According to r²SCAN, yttrium aluminum titanium oxide (YAlTiO5) (Pbam, No. 55) has a B/G ratio of 2.04, a longitudinal sound velocity of 8.21 km/s, a speed of sound (transverse waves) of 4.47 km/s, a mean acoustic wave velocity of 4.99 km/s, a Debye temperature (ΘD) of 669 K and a κL,min of 1.9 W/(m K).

At the r²SCAN level, intermetallic Ba4PtGa4 (P42/nmc, No. 137) shows a mean atomic volume of 33 Å³/atom.